* clean TiO2 anatase (101), ordered monolayer of the thiol C7H8S (R-SH → RS* + H*, R = benzyl, H* on a surface anion), 5.17 molecules per square nanometre, with 2 in the computational cell: optB88-vdW on rev-vdW-DF2 geometries (remark: not checked against measurements; protons moved, so the layer isn't quite the equation's product) reaction energy per molecule (from the uncoated surface and the gas, negative if favourable) -1.17 eV